Simulation summary

## Rb2Cd2AsBi (space group P4mm)
PET-MAD-S 1.6 (machine-learned potential) results
elastic constant C44: 10.97 GPa
Poisson's ratio (Hill average): 0.248
longitudinal speed of sound in a polycrystal: 2.617 km/s
transverse speed of sound in a polycrystal: 1.515 km/s
elastic Debye temperature: 156.5 K

## Hf₄AuZnC₂ (space group P6̄m2, no. 187)
MACE-MPA-0 (machine-learned potential) results
elastic constant C44: 54.13 GPa
Poisson's ratio (Hill average): 0.272
longitudinal speed of sound in a polycrystal: 3.945 km/s
transverse speed of sound in a polycrystal: 2.208 km/s
elastic Debye temperature: 287.9 K

## Fe2CuCo2NiGa2 (space group P-4m2)
SevenNet-l3i5 (machine-learned potential) results
elastic constant C44: 92.62 GPa
Poisson's ratio (Hill average): 0.367
longitudinal speed of sound in a polycrystal: 5.288 km/s
transverse speed of sound in a polycrystal: 2.422 km/s
elastic Debye temperature: 356.0 K

## Hf4N2AsS (space group P-6m2)
MACE-MPA-0 (machine-learned potential) results
elastic constant C44: 97.18 GPa
Poisson's ratio (Hill average): 0.292
longitudinal speed of sound in a polycrystal: 4.714 km/s
transverse speed of sound in a polycrystal: 2.556 km/s
elastic Debye temperature: 344.8 K

## Ba₂CoCuN (space group P4/mmm, no. 123)
MACE-MPA-0 (machine-learned potential) results
elastic constant C44: 9.62 GPa
Poisson's ratio (Hill average): 0.319
longitudinal speed of sound in a polycrystal: 3.517 km/s
transverse speed of sound in a polycrystal: 1.815 km/s
elastic Debye temperature: 210.0 K

## Hf3Te2Se (space group R32)
DFT (LDA) results
elastic constant C44: 125.7 GPa
Poisson's ratio (Hill average): 0.264
longitudinal speed of sound in a polycrystal: 4.451 km/s
transverse speed of sound in a polycrystal: 2.519 km/s
elastic Debye temperature: 302.2 K

## La₃InN₂ (space group P6₃/mmc, no. 194)
PET-OMat-S (machine-learned potential) results
elastic constant C44: 19.63 GPa
Poisson's ratio (Hill average): 0.314
longitudinal speed of sound in a polycrystal: 3.942 km/s
transverse speed of sound in a polycrystal: 2.051 km/s
elastic Debye temperature: 239.0 K

## RbFeF6 (space group R-3), on the lattice of KFeF6
DFT-r2SCAN results
elastic constant C44: 6.35 GPa
largest spin moment on one atom: 2.495 μB
Poisson's ratio (Hill average): 0.328
longitudinal speed of sound in a polycrystal: 3.761 km/s
transverse speed of sound in a polycrystal: 1.902 km/s
elastic Debye temperature: 267.4 K

## Sc4AsTe2Se (space group I4/mmm)
MACE-MPA-0 (machine-learned potential) results
elastic constant C44: 21.84 GPa
Poisson's ratio (Hill average): 0.276
longitudinal speed of sound in a polycrystal: 4.611 km/s
transverse speed of sound in a polycrystal: 2.565 km/s
elastic Debye temperature: 297.6 K

## CoAg₂Cu (space group P4/mmm, no. 123)
EAM (force field) results
elastic constant C44: 65.21 GPa
Poisson's ratio (Hill average): 0.355
longitudinal speed of sound in a polycrystal: 4.470 km/s
transverse speed of sound in a polycrystal: 2.117 km/s
elastic Debye temperature: 290.3 K

## ordered MgSn₀.₅Si₀.₅As₂ (space group I4̄2m, no. 121)
PET-MAD-S 1.6 (machine-learned potential) results
elastic constant C44: 34.40 GPa
Poisson's ratio (Hill average): 0.292
longitudinal speed of sound in a polycrystal: 4.761 km/s
transverse speed of sound in a polycrystal: 2.581 km/s
elastic Debye temperature: 291.3 K

## MnAu₄Mg₃ (space group I4/mmm, no. 139)
MACE-MPA-0 (machine-learned potential) results
elastic constant C44: 50.12 GPa
Poisson's ratio (Hill average): 0.350
longitudinal speed of sound in a polycrystal: 3.371 km/s
transverse speed of sound in a polycrystal: 1.619 km/s
elastic Debye temperature: 208.3 K